Computed values

Crystal; Space group; System; Theory; Density of states within about 0.4 eV of the Fermi energy [states/eV per atom]
TiWMoAl; F-43m, No. 216; neutral W vacancy defect, 32-atom cell; optB86b-vdW; 0.808
CsCl-type IrAl; -; Mn-on-Ir substitution, 1 in 16; revTPSS; 0.155
HfSn3S7Te; P3m1, No. 156; -; r2SCAN; 0.125
Ti2Ga; I4/mmm; neutral Ti-on-Ga antisite, 27-atom cell; PBEsol; 1.035
Ti3In; Pm-3n, No. 223; neutral Ti vacancy defect, 32-atom cell; HSE06; 0.867
L12 Pt3Ag; Pm-3m; Pb substituting for Ag, 25% Pb; SCAN; 0.794
InAl2N2As; Cm, No. 8; C-on-N substitution (site 1 of 4), 1 in 12; optB88-vdW; 0.067
Ca2Zn3GaGe4; P-4m2, No. 115; -; r2SCAN+D3(BJ)-ATM; 0.192
Mg6GaSn; P4/mmm; neutral Ga-on-Mg antisite (next to 4 Ga and 8 Mg), 32-atom cell; r2SCAN+SOC; 0.348
PdAuO2; P63/mmc, No. 194; -; PBEsol; 0.600
SrAu4Zn6; P-6m2, No. 187; -; HISS; 0.315
WTiMo2Se8; Imm2, No. 44; neutral Mo vacancy defect, 24-atom cell; HSE06; 0.245